We ran DD-r2SCAN on sulfur substituting for carbon in 4H-SiC (h configuration on the C sublattice, M(q = +1) = 1 μ_B, M(q = 0) = 0 μ_B) (remark: such barriers missed their lab check, and real ones can be far lower) and found that its Marcus electron-capture barrier, q = +1 is 0.00 eV and its ΔE_b for hole capture, q = 0 (classical, from potential energy curves along the configuration coordinate) is 2.46 eV. We ran ωB97M-V//ωB97X-D3(BJ) on the gas-phase dissociation Hf(MeCp)2Me(OMe)⁻ → Hf(MeCp)Me(OMe) + MeCp⁻ (remark: not checked against measurements; more diffuse functions might bind the anion more; the ion is at best metastable) and found that its fragmentation energy at 0 K is 2.17 eV. We ran ωB97M-V/SMD//B3LYP-D4 with no outer waters on [Ru(C4H3O4)(OH)(H2O)4]+ (solvent: water) (octahedral, doublet, ligand bound by 1 carboxyl O, protonated at carboxyl O; ligand, in any protonation state: maleate) and found that its Wiberg bond index (WBI) for Ru–O(carboxyl) is 0.44, its WBO(Ru–OH) is 0.77, its lowest Ru–O(H2O) WBI is 0.27 and its largest Ru–water Wiberg bond order is 0.34. When nickel substituting for tantalum in tantalum nitride TaN in P-6m2, #187 (element-rich limits at μ_i = μ_i(pure element) or where a vacancy formation energy reaches zero, other compounds neglected) is calculated with optB86b-vdW on r2SCAN geometries (remark: not checked against measurements), the dissolution energy of Ni from bulk Ni (Ta-rich) is 3.42 eV and the dissolution energy of Ni from bulk Ni (N-rich) is 0.75 eV. When a Ga atom (bonded to 4 O; to 5 O without the defect; 3.68 Å from the defect) at an O vacancy holding one H (charge -1; as H on metal; the missing O was bonded to 3 In and 1 Ga; nearest metals In at 2.2 Å, In at 2.2 Å, Ga at 2.6 Å, In at 2.9 Å and In at 3.0 Å) in amorphous In-Ga-Zn oxide (In:Ga:Zn = 4:1:1) is calculated with r2SCAN meta-GGA (remark: such values missed their lab check; a learned potential made the glass; metals trap two of the electrons, and in HSE06 such forms are almost never as stable as charge +1; includes a lasting rearrangement of the glass), the gallium-71 quadrupolar coupling C_Q is -14.3 MHz and the asymmetry η_Q of the quadrupole coupling tensor is 0.48. We ran DFT-LDA on polar orthorhombic (Pca21) ZrO2 with Y on 6.25% of the cation sites and compensating vacancies on 1.56% of the O sites ((111) layer under equibiaxial strain of 0%, one Zr30Y2O63 special quasi-random cell, domain-wall-free polarization reversal through the tetragonal phase) (remark: the same calculation in r2SCAN+rVV10 missed its lab check; real films switch at far lower fields) and found that its intrinsic switching field from the maximum slope of the energy path, forward is 8.1 MV/cm and its E_c (intrinsic, max. path slope, backward) is 7.0 MV/cm. We ran DFT (PBEsol) on BaMg4Ge3 in P4/mmm (r2SCAN structure) and found that its ρλ along the a axis at constant λ is 59.5 ×10⁻¹⁶ Ω m², its ρλ along the c axis at constant λ is 99.4 ×10⁻¹⁶ Ω m² and its resistivity times electron mean free path (same λ for all states, from the directional mean of the conductivity) is 68.7 ×10⁻¹⁶ Ω m². When GaN (P63mc) with Zn on 2.08% of the Ga sites (9.2×10²⁰ cm⁻³) (periodic array of neutral dopants, at the undoped r2SCAN lattice, no spin-orbit coupling) is calculated with HSE06 on r2SCAN geometries (remark: not checked against measurements), the change in energy with doping of the lowest level arising from valence band edge splitting is -0.379 eV, the lowest-sublevel spectral weight of the split valence band edge E_v is 8 %, the dopant-induced energy shift of the second-lowest-lying state split from the valence-band edge is 0.156 eV and the spectral weight of the second-lowest VBM-derived level is 89 %. When intermetallic Ca5Pt3 in I4/mcm, #140 (r2SCAN-optimized geometry) is calculated with r2SCAN + spin-orbit coupling + Boltzmann transport with a constant mean free path (remark: the same calculation in r2SCAN missed its lab check), the n_H(295 K) from the magnitude of the mean Hall coefficient is 2.58 ×10²² cm⁻³ and the 295 K Hall mobility per nm of MFP is 0.652 cm²/(V s). We ran DFT (PBEsol) on intermetallic SrAu2Sn2 in P4/nmm, #129 (r2SCAN-optimized geometry) and found that its ρλ along the a axis at constant λ is 13.4 ×10⁻¹⁶ Ω m², its ρλ along the c axis at constant λ is 23.3 ×10⁻¹⁶ Ω m² and its resistivity times electron mean free path (same λ for all states, from the directional mean of the conductivity) is 15.6 ×10⁻¹⁶ Ω m². When a Zn atom (bonded to 4 O at 1.95 to 2.01 Å) in amorphous Ga-Zn oxide (Ga:Zn = 1:5) (defect-free, quenched sample 2) is calculated with r2SCAN with semicore states (remark: such values missed their lab check; a learned potential made the glass), the ⁶⁷Zn NQCC (C_Q) is 22.7 MHz. We ran PBEsol ΔSCF on r2SCAN+rVV10 geometries on an O atom (bonded to Mo) of intact adsorbed MoOCl4 on bare Cu(111) (coverage 1.14 per nm²) (remark: not checked against measurements; at best metastable, as a reacted form is lower; a charge-transfer final state, so the main line may lie higher) and found that its O 1s BE shift (after adding the work function of the surface without adsorbates, reference: O attached to Mo in MoOCl4 vapor) is -3.14 eV. When an O atom (bonded to 3 In and 1 Zn; 3.88 Å from the defect) at an O vacancy holding two H (charge +2; as one H on metal and a hydroxyl; the missing O was bonded to 2 In and 1 Ga; nearest metals Ga at 1.8 Å, In at 2.2 Å, In at 2.4 Å, Ga at 3.4 Å and Zn at 3.5 Å) in amorphous InGaZnO_x (In/Ga/Zn molar ratio 3/1/2) is calculated with LAK on r2SCAN geometries (remark: such values missed their lab check; a learned potential made the glass), the C_Q (e²qQ/h) of ¹⁷O is -2.23 MHz. When the gas-phase dissociative electron attachment e⁻ + RhCp(py) → RhCp⁻ + pyridine (py: pyridine) is calculated with r2SCAN-D4//ωB97X-D3(BJ) (remark: not checked against measurements), the reaction threshold energy from thermochemistry at 0 K is 1.51 eV. We ran HSE06 hybrid DFT on a W(110)/a-Al2O3/W(110) stack (at interface 2) (remark: one small model of the interface; this method failed its lab check) and found that its electron injection barrier from the gate Fermi level into the oxide conduction band is 1.46 eV. When the reaction Co(EtCp)* → Co* + (EtCp)* on Si-terminated CoSi2(111) is calculated with RPBE//rev-vdW-DF2 (remark: this method puts whole depositions too far uphill), the ΔE_rxn (species adsorbed separately) is 1.13 eV. When an O atom (bonded to C, and to Hf of the surface) of intact adsorbed EtCOOH on a-HfO2 (6.7 OH/nm²) (adsorbed at an areal density of 0.84/nm²) is calculated with PBEsol ΔSCF on r2SCAN+rVV10 geometries (remark: not checked against measurements; one small patch, and a learned potential made the glass), the core-level O 1s binding-energy shift (relative to O bonded to C in gaseous EtCOOH) is -0.85 eV. When the reaction cyclo[C(CCH)CCHCHCHCH]* → cyclo[C(C)CCHCHCHCH]* + CH* on Ru(10-15) is calculated with optB88-vdW//rev-vdW-DF2 (remark: not checked against measurements), the ΔE_rxn (species adsorbed separately) is -0.20 eV. When gaseous HfCl(NMe2) (name: chloro(dimethylamido)hafnium) is calculated with ωB97M-V//ωB97X-D3(BJ) (remark: the spin-orbit correction may lower a closed shell slightly too much), the energy change of the cation on relaxation from the neutral geometry is -0.29 eV and the ΔE for anion relaxation from the neutral equilibrium structure is -0.15 eV. We ran rev-vdW-DF2 on the elementary step CH2CHCH* → C2H2* + CH2* on Si-terminated IrSi(011) (b < a < c setting) (remark: this method missed its lab check) and found that its barrier height from the adsorbed reactant to the transition state is 1.49 eV. When polar orthorhombic (Pca21) HfO2 with Zr on 25% of the cation sites, with the dopants filling adjacent cation planes in turn, normal to the polar phase's a axis (stress-free, Hf24Zr8O64 cell, uniform polarization reversal through the tetragonal structure) is calculated with r2SCAN+rVV10 (remark: not checked against measurements), the ferroelectric switching energy barrier is 73.5 meV per formula unit, the E_reversed − E_initial (dopants fixed in place) is 0.0 meV per formula unit and the spontaneous polarization P_s (half the switched charge along c) is 53.9 μC cm⁻². When the first TS of the aqueous Sc(OH)2(H2O)-OSc(OH)2(H2O) + H3PO4 reaction (Sc-O bond breaking, cluster model of Sc2O3) (3 further explicit waters, etchant at 1 mol/L, a path on which the metal first binds the new group; at this point: Sc-O forms) is calculated with B3LYP-D4/C-PCM, the d(Sc–O) for the bond to the leaving group is 2.070 Å, the imaginary frequency magnitude is 96 cm^-1, the length of the partially formed Sc-O bond is 2.987 Å and the angle between the forming bond and the leaving-group bond is 76 degrees. We ran r2SCAN ΔSCF on r2SCAN+rVV10 geometries on a surface W atom (bonded to H and 10 W, and to S of the adsorbate; 0.1 Å above the adsorbate-free surface's top heavy atom) beside reacted MeSH (split into CH3S (on W) and H (on W)) on pristine tungsten (110) substrate (adsorbed at an areal density of 0.88/nm²) (remark: its lab check passed, but had no case like this; other products may be lower) and found that its binding energy of the W 4f7/2 photoemission line (zero at the Fermi level, calibrated using one measured line) is 31.33 eV, its W 4f7/2 CLS relative to the substrate component is -0.06 eV, its W 4f7/2 initial-state shift vs. the substrate line is 0.10 eV and its core-hole screening contribution to the W 4f7/2 BE shift relative to the substrate signal is -0.16 eV. When the gas-phase dissociative ionization e⁻ + VOF3 → VOF2 + F⁺ + 2 e⁻ is calculated with PBE0-D3(BJ)//ωB97X-D3(BJ) (remark: not checked against measurements), the reaction threshold energy from thermochemistry at 0 K is 22.25 eV. We ran transition-state theory on rev-vdW-DF2//r2SCAN+rVV10 on the reaction O-H* + HfCl4 → O-HfCl3* + HCl on amorphous Si2N2O with 1.7 NH2, 3.4 OH and 3.4 NH per nm² (1.18 nm² cell, gas at 10 Pa) (remark: this method missed its lab check on sticking probabilities; its edge-sharing tetrahedra may be unusually reactive; one patch of a glass that a learned potential made; the adsorbed by-product has given its proton to another atom; the saddle may be that of another motion; the slab has a lower form) and found that its log10(k_−1/s⁻¹) for the reverse step at 250 °C is 10.9. We ran RPBE on rescaled r2SCAN geometries on an extra F atom in amorphous TiSi (mean over cells, without zero-point energy) (remark: not checked against measurements; a site's energy may be too low, if the glass itself settled; a most stable site has a host atom moved to another place, and a lower one may have been missed; a saddle's energy may be too low, if the glass itself settled; for H in metallic glasses such barriers are mostly above the measured ones; a learned potential made the glass) and found that its activation energy for diffusion is 1.67 eV. We ran HSE06 hybrid DFT on wurtzite Ga0.75Sc0.25N with Lu on 12.5% of the cation sites (stress-free, one quasi-random Ga30Sc12Lu6N48 cell) (remark: not checked against measurements) and found that its open-circuit longitudinal sound velocity along the c axis is 6.33 km/s. We ran r2SCAN+rVV10 on a bilayer of α-In2Se3-type Ga2Se3 (fourfold side down) on α-In2Se3-type Ga2Se3 (fourfold side up) sliding from AcBbA BaAcB to AcBbA CbBaC stacking (stacking written from the bottom layer up, anion sites capitalized) (remark: not checked against measurements) and found that its unit-cell parameter frozen at the single-layer value is 3.776 Å, its magnitude of the electrostatic potential step across a lone α-In2Se3-type Ga2Se3 layer on this lattice is 1.285 V and its interlayer binding energy (in AcBbA CbBaC stacking) is 15.55 meV/Å². We ran rev-vdW-DF2 on an adlayer of Cp on Si-terminated HfSi(210) (axes b < c < a) (1.07 nm² cell) (remark: not checked against measurements) and found that its average formation energy per adsorbate at a coverage of 0.9 nm⁻², relative to gas-phase CH4 and H2 is 4.41 eV, its average formation energy per adsorbate at a coverage of 1.9 nm⁻², relative to gas-phase CH4 and H2 is 4.45 eV, its average formation energy per adsorbate at a coverage of 2.8 nm⁻², relative to gas-phase CH4 and H2 is 4.57 eV and its average formation energy per adsorbate at a coverage of 3.7 nm⁻², relative to gas-phase CH4 and H2 is 4.73 eV. When CsCu4Se3 in P4/mmm (r2SCAN structure) is calculated with DFT (PBEsol), the average Fermi velocity is 3.09 ×10⁵ m/s. When the etch step (*Si)GeF3 + *Si-F → *Si + *Si + GeF4(g) (GeF4 leaving, with a neighbour's F; once the site has reacted with 2 F2; Ge in place of the reacting Si atom) on Si(100)-(2×1), with one F on each dimer atom (1.18 nm² cell) is calculated with rev-vdW-DF2//r2SCAN+rVV10 (remark: r2SCAN+rVV10 missed its lab check on desorption), the E_rxn to the isolated products is 2.16 eV and the ΔE_des of the gaseous product is 0.38 eV. When the gas-phase dissociation HfBr(NMe2) → HfBr + NMe2 is calculated with PBE0-D3(BJ)//ωB97X-D3(BJ) (remark: not checked against measurements; the spin-orbit correction may lower a closed shell slightly too much), the dissociation energy at 0 K is 4.09 eV.